{"formula": "ordered Zr0.5Ti0.5Pd7", "sg": "P4/mmm, #123", "xc": "r2SCAN meta-GGA", "absorption cross section per unit volume of a small sphere in water from 400 to 700 nm [μm²/μm³]": 12, "absorption cross section per unit volume of a small sphere in water from 700 to 1350 nm [μm²/μm³]": 4.2}
{"formula": "RbInOSe", "sg": "Pmc21, #26", "xc": "r2SCAN+rVV10", "volume per atom [A^3/atom]": 28.4}
{"formula": "CaGeF6", "sg": "P312", "xc": "HSE06 hybrid DFT", "theoretical energy gap [eV]": 8.92}
{"formula": "U2Co6Al19", "sg": "C2/m, #12", "xc": "r2SCAN meta-GGA", "mean Bader charge on uranium atoms [e]": 0.96, "mean Bader charge on cobalt atoms [e]": -4.21, "mean Bader charge on aluminum atoms [e]": 1.23}
{"formula": "TaV6Mo2", "sg": "C2/m, #12", "xc": "r2SCAN meta-GGA", "theoretical energy gap [eV]": 0.00}
{"formula": "YZrCu", "sg": "Cmcm, #63", "xc": "r2SCAN meta-GGA", "distance between nearest copper atoms [Å]": 2.66, "first-neighbor distance r(Y–Cu) [Å]": 2.93, "first-neighbor distance r(Zr–Cu) [Å]": 2.98}
{"formula": "CaRhPd2B", "sg": "P4/mmm, #123", "xc": "r2SCAN meta-GGA", "volume per atom [A^3/atom]": 15.1}
{"formula": "Sc2Ni3Zn4", "sg": "Fmmm", "xc": "r2SCAN meta-GGA", "theoretical energy gap [eV]": 0.00}
{"formula": "AgAuSe2", "sg": "C2/m", "xc": "r2SCAN meta-GGA", "bulk modulus B [GPa]": 34}
{"formula": "Y3Zn9Si2", "sg": "Immm, #71", "xc": "r2SCAN meta-GGA", "G [GPa]": 58.3, "modulus of elasticity [GPa]": 143, "ν": 0.23, "mass density [g cm⁻³]": 6.24, "bulk modulus [GPa]": 87.5, "A_U": 0.15}
{"formula": "BaNiSi2", "sg": "R-3m", "xc": "r2SCAN meta-GGA", "first-neighbor distance r(Ni–Si) [Å]": 2.36, "first-neighbor distance r(Ba–Si) [Å]": 3.33}
{"formula": "SrLa5Al3", "sg": "P63/mcm, #193", "xc": "r2SCAN meta-GGA", "average QTAIM atomic volume of Sr [Å³]": 21.9, "average QTAIM atomic volume of La [Å³]": 28.7, "average QTAIM atomic volume of Al [Å³]": 38.6}
{"formula": "Ba5PtN", "sg": "C2/c, #15", "xc": "r2SCAN meta-GGA", "total spin magnetic moment with spin-orbit coupling [μB per formula unit]": 0.40}
{"formula": "titanium trialuminide", "sg": "I4/mmm, #139", "xc": "r2SCAN meta-GGA", "electronic density of states at the Fermi level N(E_F) [per eV per atom]": 0.31}
{"formula": "Sr4Pt2Ga3", "sg": "C2/m, #12", "xc": "r2SCAN meta-GGA", "G [GPa]": 20.2, "modulus of elasticity [GPa]": 52.0, "ν": 0.29, "mass density [g cm⁻³]": 6.47, "bulk modulus [GPa]": 40.2, "A_U": 0.67}
{"formula": "Na5LuW4O16", "sg": "I41/a, #88", "xc": "r2SCAN meta-GGA", "average QTAIM atomic volume of Na [Å³]": 8.8, "average QTAIM atomic volume of Lu [Å³]": 11.5, "average QTAIM atomic volume of W [Å³]": 10.6, "average QTAIM atomic volume of O [Å³]": 16.4}